Task: estimate the r2SCAN result for Ba₃Li₄As₄ (Immm, orthorhombic).
Answer: cell volume per atom 24 Å^3/atom